vdW-DF3-opt2 run on Cs2TcF6 (P-3m1) (remark: doubtful: the average over energy may be far from the value at the Fermi level itself, and can even change the other way) finished: near-Fermi-level density of states (DOS, window half-width ≈ 0.2 eV) = 1.819 states/eV per atom
GGA-PBEsol run on RhCo2Ni3Al6 (P4/mmm, #123), v_Co^{0} defect, 48-atom supercell, elemental reference states finished: formation energy E_f = 1.2 eV
r²SCAN+D3(BJ) run on Mo2Zn (P-3m1), (10-10) surface, 11.5 Å film finished: near-Fermi-level density of states (DOS, window half-width ≈ 0.2 eV) = 0.730 states/eV per atom
r²SCAN run on LiBa2RuO6 (Fm-3m), (110) surface, 5.6 Å film finished: maximum spin magnetic moment on a single atom = 0.506 μ_B
r²SCAN+rVV10 run on CuMn2Se4 (Fd-3m), neutral Mn-on-Cu antisite, 28-atom cell finished: near-Fermi-level density of states (DOS, window half-width ≈ 0.4 eV) = 0.369 states/eV per atom, spin polarisation of the electronic states near the Fermi level = 95.49 %, net magnetic moment of the simulation cell (spin only) = 34 μ_B, maximum spin magnetic moment on a single atom = 4.227 μ_B
rMS-RPBEl run on Ag2Cu3Al8 (Cmmm, #65), v_Al^{0} defect (10-fold site), simulation box of 26 atoms finished: near-Fermi-level density of states (DOS, window half-width ≈ 0.4 eV) = 0.269 states/eV per atom
HSE run on SrPd3Au2 (P6/mmm, #191), Pd_i^{0} defect, simulation box of 36 atoms finished: near-Fermi-level density of states (DOS, window half-width ≈ 0.4 eV) = 0.332 states/eV per atom
HSE run on W2Al5 (P4/mbm, #127), v_Al^{0} defect (site 2 of 2), 42-atom supercell, W-rich conditions (remark: doubtful: it includes the strain energy of another functional's geometry) finished: formation energy E_f = 1.8 eV
HSE run on Y2Co2Ga(1 0 0) surface (Cmmm, #65), thickness t = 3.7 Å finished: theoretical VBM–CBM gap = 0.0 eV
mBJ run on Hf2SiGeO8 (I-4m2) finished: hole conductivity effective mass (directional harmonic mean) = 3.362 m_e
r²SCAN run on Al2BAs3(1 0 0) surface (Imm2, #44), thickness t = 11.2 Å finished: electron affinity = 4.3 eV
HSE run on Hg2ZnO3(1 0 0) surface (Cmc2_1, #36), thickness t = 5.3 Å finished: theoretical VBM–CBM gap = 2.8 eV